Relaxed structures from a DFT study of Mg on Si's site next to P on C's site in SiC (P63mc); 4H polytype, on the quasi-cubic site of C and the quasi-cubic site of Si

They can include metastable forms, forms that only their symmetry keeps from distorting, and reference structures, such as a clean host or a free molecule. Many lattices were held, and may come from another functional. Learned potentials proposed many of the starting structures, and made any amorphous part.

A supercell with the defect (79 C, 1 Mg, 1 P and 79 Si atoms, charge +2, net moment 3 μB), relaxed in HSE06:
160
Lattice="-6.1558 10.6622 0 7.6948 -2.6655 -10.0772 -12.3116 -5.3311 0" pbc="T T T"
Si -6.153 -5.304 -10.076
Si -0.072 -5.348 -10.065
Si 1.524 -2.604 -10.061
Si 4.642 -2.597 -10.062
Si 0.011 0.006 -10.073
Si -4.665 2.61 -10.066
Si -1.492 2.622 -10.06
Si 0.073 5.318 -10.062
P -3.079 5.332 -8.391
C -6.15 -5.307 -8.186
C -3.102 -5.327 -8.187
C -7.692 -2.669 -8.186
C -4.614 -2.659 -8.188
C -1.543 -2.665 -8.187
C 1.512 -2.617 -8.181
C 4.65 -2.611 -8.182
C -9.21 -0.001 -8.19
C -6.158 -0.022 -8.187
C -3.077 0 -8.187
C 0 0.001 -8.19
C 3.077 0.005 -8.189
C -4.649 2.612 -8.186
C -1.509 2.621 -8.182
C -10.771 2.668 -8.189
C -7.702 2.661 -8.19
C 1.546 2.665 -8.188
C -6.219 5.33 -8.185
C 0.064 5.334 -8.181
Si -4.629 -6.217 -7.559
Si -3.087 -3.551 -7.558
Si -6.148 -3.54 -7.555
Si -0.012 -3.549 -7.552
Si -7.69 -0.9 -7.557
Si -4.615 -0.893 -7.556
Si -1.539 -0.888 -7.56
Si 4.632 -0.844 -7.553
Si -6.185 1.738 -7.556
Si -9.236 1.773 -7.558
Si -3.079 1.766 -7.552
Si 3.082 1.778 -7.56
Si -7.744 4.436 -7.556
Si 1.526 -0.855 -7.548
Si 0.024 1.752 -7.548
Si -4.801 4.337 -7.515
Si -1.358 4.344 -7.513
Si 1.588 4.438 -7.549
Si 0.014 7.117 -7.547
Si -3.075 7.315 -7.513
C -7.7 -6.214 -5.665
C -9.24 -3.557 -5.668
C -3.081 -3.552 -5.653
C -10.765 -0.89 -5.658
C -7.696 -0.891 -5.663
C -4.616 -0.89 -5.652
C -1.537 -0.887 -5.666
C 1.536 -0.883 -5.658
C -12.313 1.778 -5.658
C -9.237 1.775 -5.663
C -6.162 1.776 -5.668
C -3.079 1.785 -5.665
C 0.002 1.774 -5.659
C -10.778 4.441 -5.665
C -7.7 4.438 -5.667
C -4.636 4.432 -5.654
C -1.521 4.436 -5.651
C -6.151 7.104 -5.665
C -3.077 7.128 -5.653
C -6.153 -3.549 -5.65
Si -6.162 -5.334 -5.055
Si -7.706 -2.668 -5.057
Si -1.53 -2.665 -5.059
Si -6.16 0.006 -5.056
Si -3.073 0.01 -5.059
Si -9.233 5.325 -5.057
Si -3.078 5.332 -5.063
Si -10.771 -2.666 -5.037
Si -4.615 -2.662 -5.032
Si -12.294 0.006 -5.027
Si -9.23 0.001 -5.037
Si 0 0.002 -5.034
Si 3.075 0.004 -5.037
Si -13.84 2.676 -5.03
Si -10.771 2.666 -5.04
Si -7.7 2.663 -5.043
Si -4.623 2.654 -5.031
Si -1.534 2.658 -5.03
Si -6.17 5.333 -5.032
Si -4.624 8.007 -5.029
C -10.78 -2.667 -3.151
C -7.722 -2.676 -3.17
C -6.159 0.023 -3.171
C -3.071 0.028 -3.172
C -7.692 2.666 -3.156
C -12.333 5.312 -3.169
C -9.215 5.316 -3.171
C -3.079 5.328 -3.171
C -7.667 7.988 -3.172
C -9.237 -5.333 -3.148
C -4.616 -2.665 -3.065
C -12.309 0.002 -3.146
C -9.234 0 -3.148
C 0 0 -3.146
C -13.852 2.66 -3.15
C -10.772 2.664 -3.149
C -4.618 2.665 -3.149
C -1.538 2.671 -3.15
C -6.155 5.33 -3.149
C -4.61 7.995 -3.149
Si -6.235 -1.734 -2.589
Si -2.995 -1.729 -2.591
Si -10.774 6.129 -2.589
Si -10.773 -4.441 -2.519
Si -7.703 -4.448 -2.527
Si -12.312 -1.773 -2.521
Si -9.254 -1.775 -2.524
Si -13.852 0.883 -2.526
Si -10.772 0.889 -2.518
Si -7.704 0.898 -2.526
Si -4.615 0.895 -2.527
Si -1.525 0.904 -2.521
Si -12.315 3.536 -2.522
Si -9.229 3.541 -2.527
Si -15.384 3.552 -2.52
Si -6.156 3.554 -2.522
Si -3.077 3.557 -2.526
Si -7.687 6.217 -2.528
Si -4.611 6.218 -2.525
Si -6.135 8.889 -2.522
C -6.426 -1.623 -0.709
C -2.797 -1.616 -0.71
C -10.773 5.908 -0.709
Mg -10.766 7.999 -0.704
C -10.77 -4.439 -0.623
C -12.315 -1.766 -0.627
C -9.273 -1.774 -0.628
C -13.855 0.876 -0.63
C -10.775 0.889 -0.623
C -7.714 0.91 -0.63
C -4.613 0.89 -0.625
C -1.513 0.924 -0.626
C -12.325 3.517 -0.628
C -9.224 3.527 -0.631
C -15.377 3.552 -0.626
C -6.153 3.556 -0.625
C -3.079 3.557 -0.629
C -13.851 6.217 -0.626
C -7.689 6.22 -0.625
C -4.609 6.218 -0.627
C -6.112 8.89 -0.627
Si -12.303 -5.327 0
Si -10.799 -2.668 0.001
Si -12.314 0.003 -0.003
Si -9.245 0.001 0
Si -13.862 2.64 0
Si -16.903 2.657 0
Si -10.774 2.656 0.001
Si -4.615 2.677 -0.003
Si -15.399 5.323 -0.002
Si -6.141 5.328 -0.001
Si -3.078 5.326 -0.001

A supercell with the defect (79 C, 1 Mg, 1 P and 79 Si atoms, charge +2, net moment 1 μB), relaxed in HSE06:
160
Lattice="-6.1558 10.6622 0 7.6948 -2.6655 -10.0772 -12.3116 -5.3311 0" pbc="T T T"
Si -6.154 -5.303 -10.076
Si -0.073 -5.348 -10.065
Si 1.523 -2.605 -10.06
Si 4.643 -2.596 -10.061
Si 0.011 0.006 -10.073
Si -4.665 2.61 -10.066
Si -1.492 2.622 -10.06
Si 0.074 5.318 -10.061
P -3.079 5.332 -8.402
C -6.15 -5.307 -8.186
C -3.102 -5.327 -8.187
C -7.692 -2.669 -8.186
C -4.614 -2.659 -8.188
C -1.543 -2.665 -8.187
C 1.512 -2.617 -8.181
C 4.65 -2.612 -8.181
C -9.21 -0.001 -8.189
C -6.158 -0.022 -8.187
C -3.077 0 -8.186
C 0 0.001 -8.19
C 3.077 0.005 -8.189
C -4.649 2.613 -8.185
C -1.51 2.621 -8.182
C -10.771 2.668 -8.189
C -7.702 2.661 -8.189
C 1.546 2.666 -8.188
C -6.219 5.33 -8.185
C 0.064 5.334 -8.181
Si -4.629 -6.217 -7.559
Si -3.087 -3.551 -7.558
Si -6.148 -3.54 -7.555
Si -0.013 -3.549 -7.552
Si -7.69 -0.9 -7.557
Si -4.615 -0.893 -7.556
Si -1.539 -0.888 -7.56
Si 4.631 -0.844 -7.553
Si -6.185 1.739 -7.556
Si -9.236 1.773 -7.558
Si -3.079 1.767 -7.553
Si 3.082 1.778 -7.56
Si -7.743 4.436 -7.556
Si 1.526 -0.855 -7.548
Si 0.023 1.752 -7.548
Si -4.798 4.339 -7.515
Si -1.362 4.346 -7.514
Si 1.587 4.439 -7.549
Si 0.014 7.117 -7.547
Si -3.076 7.312 -7.514
C -7.701 -6.214 -5.665
C -9.24 -3.557 -5.668
C -3.081 -3.552 -5.653
C -10.766 -0.89 -5.658
C -7.696 -0.891 -5.663
C -4.616 -0.89 -5.652
C -1.537 -0.887 -5.666
C 1.535 -0.883 -5.658
C -12.313 1.778 -5.658
C -9.237 1.775 -5.663
C -6.162 1.776 -5.667
C -3.079 1.786 -5.666
C 0.002 1.774 -5.659
C -10.779 4.442 -5.665
C -7.7 4.438 -5.667
C -4.636 4.432 -5.654
C -1.521 4.437 -5.652
C -6.15 7.104 -5.665
C -3.078 7.128 -5.653
C -6.153 -3.549 -5.649
Si -6.162 -5.334 -5.055
Si -7.706 -2.668 -5.057
Si -1.53 -2.666 -5.059
Si -6.16 0.006 -5.056
Si -3.073 0.011 -5.059
Si -9.233 5.325 -5.058
Si -3.078 5.332 -5.064
Si -10.771 -2.666 -5.037
Si -4.615 -2.662 -5.032
Si -12.295 0.006 -5.028
Si -9.23 0.001 -5.037
Si 0 0.002 -5.034
Si 3.075 0.004 -5.037
Si -13.841 2.676 -5.031
Si -10.771 2.666 -5.04
Si -7.7 2.663 -5.043
Si -4.623 2.654 -5.032
Si -1.534 2.658 -5.031
Si -6.169 5.333 -5.032
Si -4.623 8.007 -5.03
C -10.78 -2.667 -3.151
C -7.722 -2.676 -3.17
C -6.16 0.023 -3.17
C -3.071 0.029 -3.173
C -13.852 2.66 -3.15
C -7.692 2.666 -3.156
C -1.538 2.672 -3.15
C -12.333 5.312 -3.17
C -9.215 5.316 -3.172
C -3.079 5.329 -3.171
C -7.666 7.988 -3.173
C -9.237 -5.333 -3.148
C -4.615 -2.665 -3.064
C -12.309 0.002 -3.147
C -9.235 0 -3.147
C 0 0 -3.146
C -10.772 2.664 -3.149
C -4.618 2.665 -3.149
C -6.155 5.33 -3.149
C -4.61 7.995 -3.149
Si -6.235 -1.735 -2.589
Si -2.993 -1.729 -2.593
Si -10.774 6.129 -2.589
Si -10.773 -4.441 -2.519
Si -7.704 -4.448 -2.527
Si -12.312 -1.773 -2.521
Si -9.254 -1.774 -2.524
Si -13.853 0.883 -2.526
Si -10.772 0.889 -2.518
Si -7.704 0.898 -2.526
Si -4.615 0.895 -2.527
Si -1.525 0.905 -2.522
Si -12.315 3.536 -2.522
Si -9.229 3.541 -2.528
Si -15.384 3.552 -2.52
Si -6.156 3.553 -2.522
Si -3.077 3.557 -2.526
Si -7.687 6.217 -2.528
Si -4.611 6.218 -2.525
Si -6.135 8.889 -2.522
C -6.427 -1.624 -0.708
C -2.79 -1.612 -0.713
C -10.774 5.906 -0.71
Mg -10.762 8.001 -0.707
C -10.77 -4.439 -0.623
C -12.315 -1.766 -0.627
C -9.274 -1.774 -0.627
C -13.855 0.876 -0.63
C -10.775 0.889 -0.623
C -7.714 0.909 -0.63
C -4.614 0.889 -0.625
C -1.513 0.924 -0.627
C -12.326 3.517 -0.628
C -9.224 3.528 -0.631
C -15.377 3.552 -0.626
C -6.153 3.556 -0.625
C -3.08 3.557 -0.629
C -13.851 6.217 -0.626
C -7.689 6.221 -0.625
C -4.61 6.218 -0.627
C -6.111 8.89 -0.628
Si -12.302 -5.326 0
Si -10.8 -2.667 0.001
Si -12.315 0.003 -0.003
Si -9.245 0.001 0
Si -13.862 2.64 0
Si -16.902 2.657 0
Si -10.775 2.656 0.001
Si -4.615 2.677 -0.002
Si -15.399 5.323 -0.002
Si -6.141 5.328 -0.001
Si -3.078 5.326 -0.001
